First-principles data

Formula & Space group & Case & Method & Remark & Result \\
\hline
an isolated pair of neutral Ag and Hg atoms & - & lowest electronic state found, classical scattering by the repulsive part of the potential, by centre-of-mass energy & scalar-relativistic ωB97M-V & not checked against measurements & momentum-transfer cross section (at 100 eV) 5.79 Å²; momentum-transfer cross section (at 300 eV) 3.75 Å²; momentum-transfer cross section (at 1000 eV) 2.15 Å²; momentum-transfer cross section (at 3000 eV) 1.21 Å² \\
glassy InGaZnO4 & - & Zn atom (bonded to 4 O at 1.91 to 2.02 Å), sample 2, generated by quenching, no defect introduced & LAK on r²SCAN geometries & such values missed their lab check; a learned potential made the glass & quadrupole coupling C_Q of ⁶⁷Zn 21.8 MHz \\
Pca2_1 ZrO2 (011) slab in vacuum (8 cation layers) & - & bulk P along [001], HF surface density of 3 per 38 Å² on each of the two faces & r²SCAN on r²SCAN+rVV10 geometries & not checked against measurements; sensitive to the arrangement of H & vacuum level at the polarization's positive face minus that at its negative face -1.36 eV \\
gas-phase dissociation Se(OEt)2⁺ → Se(OEt)⁺ + OEt & - & - & ωB97M-V//ωB97X-D3(BJ) & not checked against measurements; a structure keeps a stray imaginary mode & dissociation energy at 0 K 2.87 eV \\
amorphous oxide of Ga and Zn in the atomic ratio 1:1 & - & Ga atom (bonded to 5 O; 2.83 Å from the defect) at an O vacancy holding one H (charge -1; as H on metal; the missing O was bonded to 2 Ga and 2 Zn; nearest metals Ga at 1.3 Å, Zn at 1.8 Å, Zn at 2.1 Å, Zn at 3.2 Å and Zn at 3.4 Å) & HSE06 on r²SCAN geometries & such values missed their lab check; a learned potential made the glass; metals trap two of the electrons, and in HSE06 such forms are almost never as stable as charge +1 & quadrupole coupling C_Q of ⁷¹Ga -22.5 MHz \\
BF3 adsorbed on θ-TaN(0001), with a full layer of NH in the places of the next N & - & coverage 1.12 per nm², intact & r²SCAN+rVV10 & not checked against measurements; an idealized termination; a bond of the surface opens & adsorption energy (negative if bound) -0.94 eV \\
bare alpha-Al2O3 (0001) & - & surface Al atom (bonded to 3 O, and to O of the adsorbate; 0.3 Å above the adsorbate-free surface's top heavy atom) beside intact adsorbed SiMe3(OMe), surface concentration Γ = 0.73 nm⁻² & r²SCAN ΔSCF on r²SCAN+rVV10 geometries & its lab check passed, but had no case like this; at best metastable, as a reacted form is lower & core-level Al 2p3/2 binding-energy shift (relative to the substrate's own line) -0.25 eV; initial-state part of the Al 2p3/2 shift (relative to the substrate's own line) -0.63 eV; final-state (screening) part of the Al 2p3/2 shift (relative to the substrate's own line) 0.38 eV \\
H atom loss from gaseous BH(NH2) to form B(NH2) & - & - & r²SCAN-D4//ωB97X-D3(BJ) & not checked against measurements & bond dissociation energy at 0 K 3.28 eV \\
aqueous species Fe(CH3O3S)(H2O)5²⁺ & - & octahedral, sextet, ligand bound by 1 sulfuryl O; ligand, in any protonation state: methanesulfonate & ωB97M-V/SMD//B3LYP-D4 with no outer waters & - & intrinsic atomic orbital charge on Fe 1.99 e; intrinsic atomic orbital charge on the methanesulfonate ligand -0.67 e; mean intrinsic atomic orbital charge per water ligand 0.14 e; intrinsic atomic orbital charge on the most positive H 0.455 e; spin population on Fe 4.38 \\
MoO(N(CH3)2) adsorbed on the Mo (111) facet & - & - & RPBE//rev-vdW-DF2 & the same calculation in rev-vdW-DF2 missed its lab check & formation energy (against Mo(s), CH4(g), NH3(g), H2O(g) and H2(g)) 0.33 eV \\
amorphous MoO3 with 4.1 OH per nm² (a model of molybdenum's native oxide) & - & reaction O-H* + Hf(NMe2)4 → O-Hf(NMe2)3* + HNMe2 (Hf(NMe2)4 = tetrakis(dimethylamido)hafnium) at a full inhibitor layer of ethanol (bound by EtOH + OH* → C2H5O* + H2O; 3.4 per nm²), less one molecule per cell,, 1.46 nm² cell, gas at 10 Pa & transition-state theory on r²SCAN+rVV10 & not checked against measurements; may be too low, as electrons probably enter the slab's coarsely sampled conduction band; one patch of a glass that a learned potential made; with estimated vibrations & Arrhenius activation energy of desorption of the gaseous product (250 °C) 1.06 eV; log10 of the prefactor of desorption of the gaseous product in s⁻¹ (250 °C) 18.8; log10 of the rate constant of desorption of the gaseous product in s⁻¹ (250 °C) 8.6 \\
Mg at the Σ7 (21-30)[0001] symmetric tilt grain boundary in hcp Ru & - & solute coverage of 1.64 nm⁻² & RPBE & the same calculation in r2SCAN missed its lab check & segregation energy from its most stable site in bulk Ru (negative if bound) (most stable site) -1.58 eV \\
4H-SiC(0001), with one H on each top Si atom, after adsorbing 6.1 O per nm² & - & reaction H2O(g) → O(surface) + H2(g), 0.98 nm² cell & rev-vdW-DF2//r²SCAN+rVV10 & r2SCAN+rVV10 missed its lab check on metals; a rebuilt layer, which a real surface needn't reach; on the hexagonally stacked one of this polytype's two terraces; this coverage is unstable against its neighbours, or a lower structure was missed & mean reaction energy (from zero up to this coverage) -1.23 eV \\
Cu(110) surface carrying 11.2 adsorbed nitrogen atoms per nm², with no termination before adsorption & - & cell area 0.72 nm² & r²SCAN+rVV10 & a rebuilt layer, which a real surface needn't reach; from a provisional projection & mean N-Cu ICOHP (added N bonded to 6 Cu, with at least one of those over 0.6 Å above it) -2.69 eV; mean N-Cu bond order ICOBI (added N bonded to 6 Cu, with at least one of those over 0.6 Å above it) 0.32 \\
α-quartz SiO2(0001) with a surface concentration of geminal silanols of 9.7 × 10¹⁴ cm⁻² & - & ordered monolayer of the silanetriol C6H8O3Si (O-H* + R-Si(OH)3 → O-Si(OH)2R* + H2O, R = phenyl), molecular coverage 4.87 nm⁻², 2 per periodic cell & rev-vdW-DF2 & the silanes aren't cross-linked; includes a rearrangement of the surface & mean number of bonds to the surface 1 per molecule; mean bond length from the molecule's Si to the surface's O 1.63 Å \\
wurtzite GaN & P63mc & Sr on Ga's site, charge -1, no free-carrier scattering, 1e20 defects/cm³ & HSE06 (partly with r²SCAN force constants) + T-matrix and Boltzmann transport & the same calculation in r2SCAN missed its lab check on dopants that give free carriers; the defect's scattering is probably a little low; from a small supercell, whose images affect the defect strongly & mean phonon-defect scattering rate from the force-constant change alone (1 THz) 0.28 ns⁻¹; mean phonon-defect scattering rate from the force-constant change alone (1.5 THz) 1.7 ns⁻¹; mean phonon-defect scattering rate from the force-constant change alone (2 THz) 7.9 ns⁻¹; mean phonon-defect scattering rate from the force-constant change alone (3 THz) 200 ns⁻¹; mean phonon-defect scattering rate from the force-constant change alone (4 THz) 81 ns⁻¹; mean phonon-defect scattering rate from the force-constant change alone (6 THz) 40 ns⁻¹ \\